DFT results

[PET-OMAD-S (machine-learned potential)] SnPtSSe₃ [P3m1], neutral tin-on-selenium antisite defect (SnSe) (site 3 of 3), supercell size: 24 atoms, reference: pure elements (remark: doubtful: it includes the strain energy of another functional's geometry): E_f = 0.4 eV
[r2SCAN+D3(BJ)] HfZrSe₂Te₂ [P3̄m1], neutral zirconium-on-hafnium antisite defect (ZrHf), supercell size: 24 atoms, reference: pure elements: E_f = -0.2 eV
[r2SCAN+D3(BJ)-ATM] zinc orthotellurate [R3], neutral zinc-site vacancy (VZn) (site 3 of 3), supercell size: 40 atoms, reference: pure elements: E_f = 6.2 eV
[DFT-PBE] Ga₃Al₄P₇ [R3m], neutral copper interstitial defect (Cuᵢ), supercell size: 42 atoms, reference: pure elements (remark: doubtful: it includes the strain energy of another functional's geometry): E_f = 2.0 eV
[SevenNet-0 (machine-learned potential)] InGa₃Al₂N₆ [P3m1], neutral oxygen interstitial defect (Oᵢ), supercell size: 36 atoms, reference: pure elements: E_f = 0.6 eV
[DFT (LDA)] zinc germanium phosphide [P4̄m2], neutral lithium interstitial defect (Liᵢ), supercell size: 32 atoms, reference: pure elements (remark: doubtful: it includes the strain energy of another functional's geometry): E_f = -0.4 eV
[DFT (LDA)] BiSb₃Se₆, neutral bismuth-on-antimony antisite defect (BiSb) (site 1 of 3) in a sheet, supercell size: 20 atoms, reference: pure elements: E_f = -0.2 eV
[PET-MAD-S 1.6 (machine-learned potential)] TaWS₃Te [P3m1], neutral tungsten-site vacancy (VW), supercell size: 24 atoms, reference: pure elements (remark: doubtful: it includes the strain energy of another functional's geometry): E_f = 2.8 eV
[PET-OMAD-S+D3(BJ) (machine-learned potential)] Cu2InGaS4 [I-4], neutral Cu vacancy (site 1 of 2), 32-atom cell, from the pure elements: E_f = 0.5 eV
[PET-MAD-S 1.6+D3(BJ) (machine-learned potential)] W₂S₃Te [P3m1], neutral sulfur-on-tungsten antisite defect (SW) (next to 3 S and 3 Te), supercell size: 24 atoms, reference: pure elements: E_f = 4.3 eV
[PW91] GeSi₅N₈ [I4̄], neutral oxygen interstitial defect (Oᵢ), supercell size: 28 atoms, reference: pure elements (remark: doubtful: it includes the strain energy of another functional's geometry): E_f = 1.8 eV
[PBE+D3(BJ)] rhombohedral Sb2Te3 [R-3m], neutral Te vacancy (3-fold site), under +2% of biaxial strain in the (0001) plane, 35-atom cell, Te-rich: E_f = 1.7 eV
[r2SCAN+D3(BJ)] TiSnS2Te2 [P3m1], neutral Te-on-S antisite (next to 3 Sn), 24-atom cell, from the pure elements: E_f = 0.7 eV
[MACE-MPA-0+D3(BJ) (machine-learned potential)] MgZn3O4 [Amm2], neutral O vacancy (next to 2 Mg and 2 Zn), 32-atom cell, from the pure elements: E_f = 5.4 eV
[DFT-r2SCAN] Hf₃Ti₃N₄O₆ [Amm2], neutral hafnium-on-titanium antisite defect (HfTi) (next to 2 N and 4 O), supercell size: 48 atoms, reference: pure elements (remark: doubtful): E_f = -1.0 eV
[DFT-r2SCAN] TiW2 [Cmmm], neutral W-on-Ti antisite, 36-atom cell, W-rich (remark: doubtful: it includes the strain energy of another functional's geometry): E_f = -0.3 eV
[r2SCAN+SOC] Zr₂TaNb₅N₅ [Pmm2], neutral nitrogen-site vacancy (VN) (site 4 of 5), supercell size: 26 atoms, reference: pure elements (remark: doubtful: it includes the strain energy of another functional's geometry): E_f = 3.0 eV
[DFT-PBEsol] LiInTi₂O₆ [R3], neutral indium-site vacancy (VIn), supercell size: 40 atoms, reference: pure elements: E_f = 8.7 eV
[SevenNet-0 (machine-learned potential)] CaAgP [P6̄2m], neutral native calcium interstitial (Caᵢ), supercell size: 27 atoms, reference: pure elements: E_f = 2.3 eV
[PET-OMAD-S (machine-learned potential)] ScTaC2 [P63/mmc], neutral C vacancy, 32-atom cell, from the pure elements: E_f = 0.0 eV
[revPBE] Zr₃W₂Si₃ [P6₃/mcm], neutral zirconium-on-tungsten antisite defect (ZrW), supercell size: 32 atoms, reference: pure elements (remark: doubtful: it includes the strain energy of another functional's geometry): E_f = -0.2 eV
[DFT-PBE] WMo₂CrN₄ [P3m1], neutral chromium-site vacancy (VCr), supercell size: 32 atoms, reference: pure elements (remark: doubtful): E_f = 1.1 eV
[DFT-PBE] HfTiS₄ [Pc], neutral titanium-on-hafnium antisite defect (TiHf), supercell size: 24 atoms, reference: pure elements: E_f = 1.0 eV
[DFT-PBE] MgInAlO₄ [Imma], neutral oxygen-site vacancy (VO) (next to 2 Al, 1 In and 1 Mg), supercell size: 28 atoms, reference: pure elements (remark: doubtful: it includes the strain energy of another functional's geometry): E_f = 4.8 eV